Relaxed structures from a DFT study of Rh(acac)3 adsorbed on Rh(211) precovered with 0.6 CH3 per nm²

They can include metastable forms and reference structures, such as a clean host or a free molecule. Learned potentials proposed many of the starting structures, and made any amorphous part.

A slab (C16H24O6Rh121), relaxed in rev-vdW-DF2 with the first 60 atoms held:
167
Lattice="13.4753 0 0 -2.6951 13.2031 0 0 0 30" pbc="T T F"
Rh 6.738 0 6
Rh -0.27 1.32 6
Rh 6.199 2.641 6
Rh -0.808 3.961 6
Rh 5.66 5.281 6
Rh -1.347 6.601 6
Rh 5.121 7.922 6
Rh -1.887 9.242 6
Rh 4.582 10.562 6
Rh -2.426 11.883 6
Rh 2.156 0.44 6.778
Rh 8.624 1.76 6.778
Rh 1.617 3.081 6.778
Rh 8.085 4.401 6.778
Rh 1.078 5.721 6.778
Rh 7.546 7.042 6.778
Rh 0.539 8.362 6.778
Rh 7.007 9.682 6.778
Rh 0 11.002 6.778
Rh 6.468 12.323 6.778
Rh 11.05 0.88 7.556
Rh 4.043 2.2 7.556
Rh 10.511 3.521 7.556
Rh 3.504 4.841 7.556
Rh 9.972 6.161 7.556
Rh 2.965 7.482 7.556
Rh 9.433 8.802 7.556
Rh 2.426 10.122 7.556
Rh 8.894 11.443 7.556
Rh 1.887 12.763 7.556
Rh 0 0 8.334
Rh 6.468 1.32 8.334
Rh -0.539 2.641 8.334
Rh 5.929 3.961 8.334
Rh -1.078 5.281 8.334
Rh 5.39 6.601 8.334
Rh -1.617 7.922 8.334
Rh 4.851 9.242 8.334
Rh -2.156 10.562 8.334
Rh 4.312 11.883 8.334
Rh 8.894 0.44 9.112
Rh 1.887 1.76 9.112
Rh 8.355 3.081 9.112
Rh 1.347 4.401 9.112
Rh 7.816 5.721 9.112
Rh 0.808 7.042 9.112
Rh 7.277 8.362 9.112
Rh 0.27 9.682 9.112
Rh 6.738 11.002 9.112
Rh -0.269 12.323 9.112
Rh 4.312 0.88 9.89
Rh 10.78 2.2 9.89
Rh 3.773 3.521 9.89
Rh 10.241 4.841 9.89
Rh 3.234 6.161 9.89
Rh 9.702 7.482 9.89
Rh 2.695 8.802 9.89
Rh 9.163 10.122 9.89
Rh 2.156 11.443 9.89
Rh 8.624 12.763 9.89
Rh 12.644 3.958 10.65
Rh 4.02 13.197 10.649
Rh 13.185 1.316 10.654
Rh 6.177 2.64 10.656
Rh 5.636 5.277 10.653
Rh 12.108 6.599 10.655
Rh 5.098 7.916 10.657
Rh 11.572 9.241 10.651
Rh 4.556 10.552 10.654
Rh 11.029 11.882 10.654
Rh 2.128 0.434 11.397
Rh 8.599 1.754 11.388
Rh 1.585 3.07 11.393
Rh 8.052 4.398 11.395
Rh 1.047 5.717 11.392
Rh 7.514 7.034 11.395
Rh 0.518 8.365 11.395
Rh 6.982 9.674 11.396
Rh -0.025 11 11.398
Rh 6.436 12.312 11.396
Rh 11.05 0.87 12.177
Rh 4.045 2.179 12.204
Rh 10.508 3.531 12.18
Rh 3.498 4.836 12.185
Rh 9.962 6.184 12.204
Rh 2.962 7.502 12.197
Rh 9.434 8.81 12.189
Rh 2.432 10.124 12.239
Rh 8.899 11.442 12.178
Rh 1.887 12.767 12.2
Rh 0.003 0.004 13.049
Rh 6.478 1.32 13.003
Rh 12.918 2.647 13.032
Rh 5.93 3.957 13.041
Rh 12.389 5.288 13.036
Rh 5.392 6.603 13.039
Rh -1.606 7.934 13.018
Rh 4.861 9.246 13.04
Rh -2.156 10.572 13.036
Rh 4.328 11.879 13.012
Rh 8.895 0.435 13.691
Rh 1.85 1.772 13.688
Rh 8.348 3.077 13.69
Rh 1.315 4.39 13.69
Rh 7.799 5.713 13.697
Rh 0.79 7.022 13.674
Rh 7.242 8.351 13.692
Rh 0.261 9.702 13.687
Rh 6.743 10.995 13.702
Rh -0.293 12.322 13.693
Rh 10.722 2.184 14.413
Rh 3.692 3.525 14.408
Rh 10.182 4.824 14.415
Rh 3.176 6.116 14.399
Rh 8.578 12.744 14.416
Rh 4.281 0.878 14.518
Rh 9.676 7.466 14.453
Rh 2.626 8.767 14.504
Rh 9.111 10.077 14.466
Rh 2.141 11.45 14.452
H 7.446 0.537 15.797
H 0.466 6.733 16.221
H -0.758 8.049 16.187
C 9.653 8.992 16.181
C 5.363 0.343 16.296
H 6.66 2.076 16.262
H 9.781 7.857 16.339
O 2.723 12.168 16.312
H 5.667 9.076 16.404
C 6.703 0.998 16.472
H 10.592 9.446 16.533
H 1.024 0.652 16.571
H 2.76 7.222 16.643
C 4.147 1.004 16.688
H 5.08 7.433 16.733
C 0.133 7.667 16.703
C 2.595 8.309 16.692
C 1.214 8.713 16.75
H 8.805 9.239 16.841
H 4.2 2.087 16.858
O 0.8 9.901 16.991
H 1.81 2.162 17.071
C 5.092 8.461 17.119
C 3.708 9.034 17.244
C 3.002 0.372 17.301
C 1.69 1.101 17.328
H 7.037 0.83 17.51
H -0.149 7.442 17.748
O 3.627 10.128 17.892
Rh 1.955 11.245 17.943
O 0.318 12.441 17.875
H 5.603 8.509 18.091
H 1.21 0.983 18.309
O 2.989 12.607 18.991
O 1.261 10.27 19.558
C 3.059 12.583 20.27
H 7.658 0.328 20.494
H 6.286 1.445 20.484
C 6.626 0.465 20.849
C 1.585 10.606 20.751
C 2.421 11.671 21.124
H 1.307 8.693 21.669
H -0.12 9.738 21.71
C 0.974 9.731 21.815
H 6.619 0.461 21.945
H 2.59 11.805 22.191
H 1.246 10.058 22.825

A slab (C16H24O6Rh121), relaxed in rev-vdW-DF2 with the first 60 atoms held:
167
Lattice="13.4753 0 0 -2.6951 13.2031 0 0 0 30" pbc="T T F"
Rh 6.738 0 6
Rh -0.27 1.32 6
Rh 6.199 2.641 6
Rh -0.808 3.961 6
Rh 5.66 5.281 6
Rh -1.347 6.601 6
Rh 5.121 7.922 6
Rh -1.887 9.242 6
Rh 4.582 10.562 6
Rh -2.426 11.883 6
Rh 2.156 0.44 6.778
Rh 8.624 1.76 6.778
Rh 1.617 3.081 6.778
Rh 8.085 4.401 6.778
Rh 1.078 5.721 6.778
Rh 7.546 7.042 6.778
Rh 0.539 8.362 6.778
Rh 7.007 9.682 6.778
Rh 0 11.002 6.778
Rh 6.468 12.323 6.778
Rh 11.05 0.88 7.556
Rh 4.043 2.2 7.556
Rh 10.511 3.521 7.556
Rh 3.504 4.841 7.556
Rh 9.972 6.161 7.556
Rh 2.965 7.482 7.556
Rh 9.433 8.802 7.556
Rh 2.426 10.122 7.556
Rh 8.894 11.443 7.556
Rh 1.887 12.763 7.556
Rh 0 0 8.334
Rh 6.468 1.32 8.334
Rh -0.539 2.641 8.334
Rh 5.929 3.961 8.334
Rh -1.078 5.281 8.334
Rh 5.39 6.601 8.334
Rh -1.617 7.922 8.334
Rh 4.851 9.242 8.334
Rh -2.156 10.562 8.334
Rh 4.312 11.883 8.334
Rh 8.894 0.44 9.112
Rh 1.887 1.76 9.112
Rh 8.355 3.081 9.112
Rh 1.347 4.401 9.112
Rh 7.816 5.721 9.112
Rh 0.808 7.042 9.112
Rh 7.277 8.362 9.112
Rh 0.27 9.682 9.112
Rh 6.738 11.002 9.112
Rh -0.269 12.323 9.112
Rh 4.312 0.88 9.89
Rh 10.78 2.2 9.89
Rh 3.773 3.521 9.89
Rh 10.241 4.841 9.89
Rh 3.234 6.161 9.89
Rh 9.702 7.482 9.89
Rh 2.695 8.802 9.89
Rh 9.163 10.122 9.89
Rh 2.156 11.443 9.89
Rh 8.624 12.763 9.89
Rh 6.174 2.639 10.641
Rh 5.635 5.276 10.64
Rh 5.102 7.917 10.645
Rh 4.562 10.557 10.643
Rh 4.025 13.193 10.634
Rh 13.187 1.314 10.663
Rh 12.649 3.954 10.652
Rh 12.109 6.599 10.653
Rh 11.57 9.242 10.664
Rh 11.029 11.878 10.671
Rh 2.13 0.429 11.401
Rh 8.596 1.745 11.389
Rh 1.588 3.066 11.402
Rh 8.054 4.394 11.378
Rh 1.045 5.711 11.399
Rh 7.518 7.045 11.382
Rh 0.514 8.359 11.4
Rh 6.977 9.688 11.403
Rh -0.017 10.995 11.399
Rh 6.437 12.313 11.439
Rh 11.046 0.867 12.205
Rh 4.041 2.186 12.2
Rh 10.518 3.51 12.17
Rh 3.489 4.85 12.198
Rh 9.973 6.174 12.168
Rh 2.958 7.481 12.191
Rh 9.441 8.834 12.2
Rh 2.426 10.127 12.201
Rh 8.892 11.469 12.228
Rh 1.888 12.755 12.19
Rh 6.465 1.335 12.967
Rh -0.534 2.632 13.037
Rh 5.922 3.971 13.01
Rh -1.074 5.279 13.044
Rh 5.392 6.587 13.003
Rh -1.612 7.935 13.045
Rh 4.833 9.23 13.003
Rh -2.143 10.569 13.048
Rh 4.293 11.869 12.981
Rh -2.684 13.198 13.053
Rh 7.261 8.307 13.649
Rh 8.829 0.463 13.726
Rh 1.906 1.738 13.711
Rh 8.347 3.107 13.665
Rh 1.328 4.382 13.696
Rh 7.805 5.709 13.674
Rh 0.77 7.027 13.691
Rh 0.278 9.682 13.713
Rh 6.678 10.986 13.723
Rh -0.258 12.314 13.718
Rh 10.726 2.239 14.41
Rh 3.716 3.511 14.415
Rh 10.193 4.84 14.403
Rh 9.658 7.435 14.402
Rh 4.354 0.864 14.474
Rh 3.217 6.131 14.451
Rh 2.649 8.732 14.467
Rh 9.032 10.079 14.497
Rh 2.177 11.412 14.512
Rh 8.527 12.778 14.543
O 7.827 0.32 15.643
H 7.279 2.941 15.563
O 6.454 10.596 15.775
C 6.662 0.886 15.942
H 6.731 7.98 16.014
C 3.201 7.657 16.182
C 7.622 9.952 16.163
C 5.519 0.089 16.269
C 6.705 2.34 16.304
H 3.458 6.541 16.318
H 5.702 2.786 16.377
H 4.093 8.198 16.537
C 8.787 10.691 16.554
C 8.874 12.149 16.579
C 7.351 8.574 16.714
C 2.902 11.875 16.665
O 7.762 12.914 16.652
H 4.699 0.634 16.774
H 2.335 7.807 16.847
H -2.456 12.276 16.751
H 12.867 0.641 16.874
H 8.283 8.021 16.907
H 0.734 11.649 16.886
Rh 5.858 12.132 16.985
H 9.561 10.153 17.113
O 4.012 11.299 17.064
C 10.123 12.78 17.141
H 7.244 2.426 17.262
H 1.698 10.206 17.335
C 1.669 11.302 17.35
H 6.78 8.678 17.652
H 10.113 12.697 18.244
O 8.042 0.399 18.261
O 6.518 10.923 18.437
H 1.686 11.63 18.407
C 8.251 0.344 19.523
C 6.54 11.252 19.676
H 8.424 2.445 19.891
H 6.781 1.806 20.068
H 8.105 9.898 20.232
C 6.113 12.468 20.226
C 7.841 1.59 20.266
H 6.469 9.276 20.5
C 7.097 10.176 20.574
H 7.996 1.496 21.346
H 6.216 12.583 21.303
H 7.144 10.497 21.621

A slab (C16H24O6Rh121), relaxed in rev-vdW-DF2 with the first 60 atoms held:
167
Lattice="13.4753 0 0 -2.6951 13.2031 0 0 0 30" pbc="T T F"
Rh 6.738 0 6
Rh -0.27 1.32 6
Rh 6.199 2.641 6
Rh -0.808 3.961 6
Rh 5.66 5.281 6
Rh -1.347 6.601 6
Rh 5.121 7.922 6
Rh -1.887 9.242 6
Rh 4.582 10.562 6
Rh -2.426 11.883 6
Rh 2.156 0.44 6.778
Rh 8.624 1.76 6.778
Rh 1.617 3.081 6.778
Rh 8.085 4.401 6.778
Rh 1.078 5.721 6.778
Rh 7.546 7.042 6.778
Rh 0.539 8.362 6.778
Rh 7.007 9.682 6.778
Rh 0 11.002 6.778
Rh 6.468 12.323 6.778
Rh 11.05 0.88 7.556
Rh 4.043 2.2 7.556
Rh 10.511 3.521 7.556
Rh 3.504 4.841 7.556
Rh 9.972 6.161 7.556
Rh 2.965 7.482 7.556
Rh 9.433 8.802 7.556
Rh 2.426 10.122 7.556
Rh 8.894 11.443 7.556
Rh 1.887 12.763 7.556
Rh 0 0 8.334
Rh 6.468 1.32 8.334
Rh -0.539 2.641 8.334
Rh 5.929 3.961 8.334
Rh -1.078 5.281 8.334
Rh 5.39 6.601 8.334
Rh -1.617 7.922 8.334
Rh 4.851 9.242 8.334
Rh -2.156 10.562 8.334
Rh 4.312 11.883 8.334
Rh 8.894 0.44 9.112
Rh 1.887 1.76 9.112
Rh 8.355 3.081 9.112
Rh 1.347 4.401 9.112
Rh 7.816 5.721 9.112
Rh 0.808 7.042 9.112
Rh 7.277 8.362 9.112
Rh 0.27 9.682 9.112
Rh 6.738 11.002 9.112
Rh -0.269 12.323 9.112
Rh 4.312 0.88 9.89
Rh 10.78 2.2 9.89
Rh 3.773 3.521 9.89
Rh 10.241 4.841 9.89
Rh 3.234 6.161 9.89
Rh 9.702 7.482 9.89
Rh 2.695 8.802 9.89
Rh 9.163 10.122 9.89
Rh 2.156 11.443 9.89
Rh 8.624 12.763 9.89
Rh 12.106 6.599 10.648
Rh 13.186 1.316 10.653
Rh 6.17 2.632 10.654
Rh 12.649 3.956 10.652
Rh 5.637 5.28 10.651
Rh 5.099 7.918 10.651
Rh 11.569 9.241 10.653
Rh 4.562 10.556 10.657
Rh 11.03 11.88 10.653
Rh 4.019 13.194 10.656
Rh 2.136 0.439 11.397
Rh 8.59 1.751 11.395
Rh 1.597 3.074 11.396
Rh 8.059 4.394 11.387
Rh 1.044 5.712 11.393
Rh 7.514 7.032 11.393
Rh 0.507 8.357 11.39
Rh 6.976 9.675 11.394
Rh -0.025 11.005 11.396
Rh 6.448 12.319 11.39
Rh 11.043 0.901 12.204
Rh 4.047 2.189 12.247
Rh 10.507 3.524 12.185
Rh 3.504 4.825 12.194
Rh 9.978 6.159 12.175
Rh 2.962 7.48 12.182
Rh 9.43 8.793 12.177
Rh 2.422 10.145 12.194
Rh 8.894 11.453 12.182
Rh 1.891 12.765 12.226
Rh 13.471 0.009 13.036
Rh 6.468 1.312 13.026
Rh -0.526 2.649 13.028
Rh 5.938 3.965 12.995
Rh 12.379 5.29 13.025
Rh 5.397 6.603 13.034
Rh 11.846 7.922 13.031
Rh 4.856 9.244 13.038
Rh 11.317 10.566 13.035
Rh 4.329 11.886 13.024
Rh 8.883 0.432 13.697
Rh 1.855 1.764 13.694
Rh 8.322 3.066 13.684
Rh 1.314 4.415 13.687
Rh 7.819 5.716 13.687
Rh 0.779 7.034 13.69
Rh 7.268 8.358 13.697
Rh 0.243 9.652 13.672
Rh 6.733 10.998 13.695
Rh -0.294 12.343 13.669
Rh 3.154 6.175 14.4
Rh 9.651 7.462 14.414
Rh 2.633 8.759 14.399
Rh 9.111 10.105 14.412
Rh 8.57 12.744 14.417
Rh 4.28 0.86 14.536
Rh 10.753 2.183 14.451
Rh 3.759 3.566 14.497
Rh 10.185 4.795 14.463
Rh 2.107 11.374 14.514
H 7.001 3.841 15.804
H -0.994 11.226 16.115
O 5.201 2.011 16.242
C 10.663 3.692 16.187
H 5.994 5.255 16.247
H 5.459 11.73 16.197
H 10.82 2.559 16.338
C 4.955 3.352 16.259
C 1.1 11.69 16.391
O 0.876 13.038 16.387
C 6.184 4.192 16.458
H 0.022 9.81 16.526
H 0.584 3.142 16.644
H 11.579 4.162 16.575
C 3.661 3.858 16.652
C -0.133 10.884 16.712
C 2.415 11.167 16.654
H 9.789 3.906 16.824
H 3.581 4.946 16.783
H 2.49 10.085 16.823
H 4.86 10.207 16.88
H 1.214 4.752 17.059
C 4.916 11.289 17.056
C 3.556 11.914 17.127
C 2.609 3.112 17.288
C 1.225 3.693 17.353
H 6.509 4.071 17.507
O 3.501 13.071 17.65
Rh 4.487 0.938 17.797
H -0.373 11.041 17.779
O 2.76 1.985 17.856
H 5.49 11.517 17.964
H 0.806 3.559 18.36
O 5.39 2.199 19.072
O 1.066 12.928 19.22
C 5.329 2.048 20.343
C 1.238 13.16 20.469
H 5.7 4.099 20.836
H 7.139 3.069 20.852
C 4.654 1.024 21.029
C 6.072 3.104 21.12
H 0.936 11.145 21.128
H -0.511 12.161 21.191
C 0.574 12.154 21.373
H 4.701 1.059 22.116
H 5.968 2.972 22.203
H 0.764 12.36 22.432

A slab (C16H24O6Rh121), relaxed in rev-vdW-DF2 with the first 60 atoms held:
167
Lattice="13.4753 0 0 -2.6951 13.2031 0 0 0 30" pbc="T T F"
Rh 6.738 0 6
Rh -0.27 1.32 6
Rh 6.199 2.641 6
Rh -0.808 3.961 6
Rh 5.66 5.281 6
Rh -1.347 6.601 6
Rh 5.121 7.922 6
Rh -1.887 9.242 6
Rh 4.582 10.562 6
Rh -2.426 11.883 6
Rh 2.156 0.44 6.778
Rh 8.624 1.76 6.778
Rh 1.617 3.081 6.778
Rh 8.085 4.401 6.778
Rh 1.078 5.721 6.778
Rh 7.546 7.042 6.778
Rh 0.539 8.362 6.778
Rh 7.007 9.682 6.778
Rh 0 11.002 6.778
Rh 6.468 12.323 6.778
Rh 11.05 0.88 7.556
Rh 4.043 2.2 7.556
Rh 10.511 3.521 7.556
Rh 3.504 4.841 7.556
Rh 9.972 6.161 7.556
Rh 2.965 7.482 7.556
Rh 9.433 8.802 7.556
Rh 2.426 10.122 7.556
Rh 8.894 11.443 7.556
Rh 1.887 12.763 7.556
Rh 0 0 8.334
Rh 6.468 1.32 8.334
Rh -0.539 2.641 8.334
Rh 5.929 3.961 8.334
Rh -1.078 5.281 8.334
Rh 5.39 6.601 8.334
Rh -1.617 7.922 8.334
Rh 4.851 9.242 8.334
Rh -2.156 10.562 8.334
Rh 4.312 11.883 8.334
Rh 8.894 0.44 9.112
Rh 1.887 1.76 9.112
Rh 8.355 3.081 9.112
Rh 1.347 4.401 9.112
Rh 7.816 5.721 9.112
Rh 0.808 7.042 9.112
Rh 7.277 8.362 9.112
Rh 0.27 9.682 9.112
Rh 6.738 11.002 9.112
Rh -0.269 12.323 9.112
Rh 4.312 0.88 9.89
Rh 10.78 2.2 9.89
Rh 3.773 3.521 9.89
Rh 10.241 4.841 9.89
Rh 3.234 6.161 9.89
Rh 9.702 7.482 9.89
Rh 2.695 8.802 9.89
Rh 9.163 10.122 9.89
Rh 2.156 11.443 9.89
Rh 8.624 12.763 9.89
Rh 6.175 2.639 10.648
Rh 4.564 10.554 10.649
Rh 4.023 13.201 10.645
Rh 13.185 1.317 10.652
Rh 12.646 3.957 10.653
Rh 5.64 5.281 10.658
Rh 12.108 6.596 10.654
Rh 5.106 7.919 10.653
Rh 11.567 9.236 10.657
Rh 11.029 11.881 10.653
Rh 2.123 0.433 11.394
Rh 8.591 1.752 11.383
Rh 1.586 3.078 11.395
Rh 8.051 4.402 11.389
Rh 1.048 5.714 11.394
Rh 7.518 7.057 11.428
Rh 0.52 8.355 11.389
Rh -0.026 10.994 11.39
Rh 6.444 12.301 11.403
Rh 6.974 9.665 11.451
Rh 11.054 0.87 12.175
Rh 4.034 2.208 12.179
Rh 10.505 3.528 12.17
Rh 3.498 4.864 12.205
Rh 9.973 6.176 12.182
Rh 2.962 7.487 12.189
Rh 9.428 8.824 12.213
Rh 2.43 10.12 12.176
Rh 8.899 11.424 12.204
Rh 1.889 12.754 12.177
Rh 6.457 1.322 13.03
Rh -0.54 2.64 13.038
Rh 5.919 3.954 13.032
Rh -1.079 5.287 13.041
Rh 5.4 6.609 13.022
Rh -1.601 7.927 13.023
Rh 4.84 9.25 13.03
Rh -2.13 10.564 13.011
Rh 4.306 11.886 12.986
Rh -2.689 13.2 13.037
Rh 8.879 0.449 13.678
Rh 1.869 1.757 13.694
Rh 8.333 3.066 13.683
Rh 1.33 4.395 13.693
Rh 7.801 5.68 13.668
Rh 0.773 7.029 13.691
Rh 0.274 9.672 13.694
Rh 6.712 11.019 13.741
Rh -0.276 12.32 13.691
Rh 7.243 8.388 13.827
Rh 4.247 0.868 14.408
Rh 10.719 2.192 14.407
Rh 3.711 3.501 14.414
Rh 10.191 4.79 14.399
Rh 9.63 7.435 14.433
Rh 2.096 11.415 14.42
Rh 8.566 12.801 14.41
Rh 3.212 6.145 14.455
Rh 2.647 8.755 14.466
Rh 9.213 10.166 14.504
H 4.723 13.02 15.517
H 3.744 11.618 16.003
O 7.362 8.187 16.103
H 7.402 5.535 16.219
C 3.257 7.681 16.163
H -1.285 9.319 16.198
H 3.404 6.547 16.323
C 8.484 7.406 16.274
C 10.045 9.433 16.396
H -1.924 10.976 16.404
C 4.388 12.436 16.401
C 9.785 7.998 16.463
H 4.206 8.143 16.474
O 6.149 10.858 16.495
O 9.053 10.326 16.631
C 11.43 9.928 16.709
C 8.163 6.044 16.838
H 2.426 7.925 16.847
H 9.055 5.401 16.9
H 10.572 7.384 16.916
H 3.801 13.097 17.049
C 5.561 11.838 17.104
Rh 7.377 9.661 17.577
H 7.73 6.162 17.848
H -1.89 9.86 17.802
C 5.925 12.418 18.33
O 5.671 9.059 18.428
H 8.047 0.091 18.626
O 8.56 8.546 18.769
O 7.655 10.961 19.076
H 3.778 7.265 19.163
C 6.957 12.028 19.189
C 5.637 8.279 19.443
C 8.099 7.896 19.772
C 4.245 7.934 19.903
H 3.633 8.846 19.946
H 9.742 6.539 19.985
C 6.747 7.735 20.113
H 11.012 0.129 20.191
C 7.326 12.887 20.369
H 9.297 0.49 20.531
C 9.165 7.237 20.61
H 4.245 7.438 20.88
H 6.534 7.116 20.983
H 9.866 8.003 20.972
H 7.403 12.267 21.273
H 8.745 6.694 21.463
